{"formula": "I atom transfer from adsorbed SiI3CH3 to the Si-terminated (112) surface of tetragonal MoSi2, leaving SiI2CH3*", "xc": "rev-vdW-DF2", "breaking Si-I bond distance at the TS [Å]": 2.83, "ν_imag of the transition state (magnitude, slab frozen) [1/cm]": 70, "net Bader charge on the adsorbate in the activated complex [e]": -0.35, "ZPVE correction to the forward barrier height [eV]": -0.04}